Computed values

Task: estimate the DFT (PBEsol) result for rhombohedral LaY2Fe9 (space group R-3m, No. 166).
Answer: E_f 0.0 eV per atom

Task: estimate the hybrid DFT (HSE06) result for Ta_Si^{0} (next to 1 Nb, 5 Si, 1 Ta and 3 W) in orthorhombic TaNbWSi6 (space group Fmm2, No. 42) (27-atom host supercell).
Answer: near-Fermi-level density of states (DOS, window half-width ≈ 0.4 eV) 0.253 states/eV per atom

Q: What does DFT (r2SCAN) give for Ni_Co in cubic ScHfRuCo (space group F-43m, No. 216) (substituted fraction x = 1/8) (remark: doubtful: the cells may be in different spin or electronic states, so their differences needn't come from the stated change)?
A: The ΔE_sub is -1.2 eV.

Q: What does DFT (PBEsol) give for 2H-InAs?
A: The arithmetic mean of the Voigt and Reuss shear moduli is 25.42 GPa, the aggregate Young's modulus Y (VRH) is 66.14 GPa, the C11 is 92.14 GPa, the C12 is 41.77 GPa, the C13 is 30.79 GPa and the C33 is 107.7 GPa.
Experimentally, InAs (F-43m) has a shear modulus of 28 GPa and a Young's modulus of 74 GPa.